Calculated properties

asymmetric Σ9[1-10](5 5 11)/(1 1 13) tilt GB of an fcc Al bicrystal
functional: RPBE
remark: not checked against measurements; may depend on the cell's size
work of separation: 1.42 J m⁻²

(110) twin boundary in NiSi of MnP structure type
functional: GGA-PBEsol
remark: not checked against measurements
work of separation: 3.63 J m⁻²

junction of two bcc Mo(001) electrodes separated by O at 28.5 atoms per nm², written bottom/top, parallel close-packed rows
functional: RPBE
remark: the same calculation in r2SCAN missed its lab check; an idealized interface; a lower structure may exist
separation energy per unit area at the weakest plane: 0.74 J m⁻²

Σ33 (441)[1-10] CSL symmetric tilt grain boundary in Ir (fcc)
functional: RPBE
remark: not checked against measurements; the cut leaves faces that lie above the crystal's plain ones
work of separation: 4.18 J m⁻²

(31-44) twin boundary in A3 Ru
functional: GGA-PBEsol
remark: not checked against measurements
work of separation: 4.93 J m⁻²

Σ3 (110) twist grain boundary in fluorite CoSi2
functional: GGA-PBEsol
remark: not checked against measurements; may include another fault beside the boundary; a lower structure may exist
work of separation: 3.28 J m⁻²

Σ21 coincidence site lattice (541)[-111] symmetric tilt boundary in face-centred cubic Cu
functional: RPBE
remark: not checked against measurements
work of separation: 2.03 J m⁻²

the L12 Al3Sc(111) / 8.1 O atoms per nm² / L12 Al3Sc(111) junction, listed from the bottom up, close-packed rows parallel, the two leads aligned
functional: r²SCAN
remark: this method missed its lab check; an idealized interface; a lower structure may exist
separation energy per unit area at the weakest plane: 1.39 J m⁻²